Formula & Symmetry & System & Theory & Remark & Result \\
\hline
Ag6GaBi & Pmm2 & -0.75% biaxial strain in the (001) plane & PBE & doubtful & E$_{strain}$ 0.616 meV atom⁻¹ \\
Ti₂WNbO₈ & No. 6 & - & PET-OMat-S (machine-learned potential) & without LO-TO splitting & highest phonon wavenumber at q = 0 (without LO–TO splitting) 695 1/cm \\
Mo3WS8 & Imm2 & +2% biaxial strain in the (010) plane, other dimensions held & r2SCAN+D3(BJ) & - & E$_{strain}$ 12.40 meV atom⁻¹; average of the two in-plane principal stresses (tension taken as positive) 5.563 GPa \\
Al3GaN4 & Pm-3m & +0.75% biaxial strain in the (001) plane & PBEsol & - & lowest optical phonon frequency at Γ (imaginary shown as negative) 218.2 1/cm; mean electronic dielectric constant ε$_∞$ 5.836; isotropically averaged refractive index n(λ → ∞) 2.416 \\
WMoTe4 & P-6m2 & -0.75% biaxial strain in the (0001) plane & rev-vdW-DF2 & - & ε$_⊥$ (normal to the (0001) plane) 0.373 % \\
WMo3N4 & P63mc & - & PET-OMAD-S (machine-learned potential) & - & atomic volume 10 A^3/atom \\
orthorhombic Mo$_3$Ru$_5$ & Pmm2 & - & PET-OMat-S (machine-learned potential) & - & G$_H$ 112.8 GPa; VRH Young's modulus 296.4 GPa; Poisson's ratio (Voigt–Reuss–Hill average) 0.314; v$_L$ (polycrystal) 6.055 km/s; transverse acoustic velocity v$_T$ in polycrystalline form 3.152 km/s; θ$_D$ from the mean sound velocity 430.5 K \\
trigonal Ag$_{14}$Mn$_2$O$_9$ & P3 & - & PBE+U & - & atomic volume 16 A^3/atom \\